DFT results

## AgZn gate electrode on amorphous Al2O3
r2SCAN meta-GGA results
remark: a learned potential made the glass; this method failed a lab check: effective work function on HfO₂
effective work function: 3.932 eV

## crystalline PtRu gate electrode on amorphous ZrO2, with 7 O/nm² at the interface
r2SCAN meta-GGA results
remark: a learned potential made the glass; this method failed its lab check
effective work function: 6.117 eV

## crystalline Re3Hf gate electrode on amorphous ZrO2
r2SCAN meta-GGA results
remark: a learned potential made the glass; this method failed its lab check
effective work function: 3.888 eV

## Ta3Ag on amorphous Al2O3
r2SCAN meta-GGA results
remark: a learned potential made the glass; this method failed a lab check: effective work function on HfO₂
effective work function: 3.871 eV

## Re3Ti gate electrode on amorphous HfO2
r2SCAN meta-GGA results
remark: a learned potential made the glass; this method failed a lab check: effective work function on HfO₂
effective work function: 3.843 eV

## Sr3Be gate electrode on amorphous SiO2
r2SCAN meta-GGA results
remark: a learned potential made the glass
effective work function: 2.894 eV
work function of the parted electrode: 2.542 eV

## crystalline TaYN2 gate electrode on amorphous ZrO2, with 2 O/nm² at the interface
r2SCAN meta-GGA results
remark: a learned potential made the glass; this method failed its lab check
effective work function: 3.433 eV

## largely disordered AgAl gate electrode on amorphous Al2O3, with 4.5 O/nm² at the interface
r2SCAN meta-GGA results
remark: a learned potential made the glass; this method failed its lab check
effective work function: 4.060 eV

## largely disordered Ba3Y gate electrode on amorphous HfSiO4, with 2 O/nm² at the interface
r2SCAN meta-GGA results
remark: a learned potential made the glass; this method failed its lab check
effective work function: 3.377 eV

## crystalline MoWC2 gate electrode on amorphous HfO2, with 4.5 O/nm² at the interface
r2SCAN meta-GGA results
remark: a learned potential made the glass; this method failed its lab check
effective work function: 4.328 eV

## crystalline Ta3W gate electrode on amorphous Al2O3, with 7 O/nm² at the interface
r2SCAN meta-GGA results
remark: a learned potential made the glass; this method failed its lab check
effective work function: 4.349 eV

## crystalline HfTiN2 gate electrode on amorphous HfO2, with 2 O/nm² at the interface
r2SCAN meta-GGA results
remark: a learned potential made the glass; this method failed its lab check
effective work function: 4.048 eV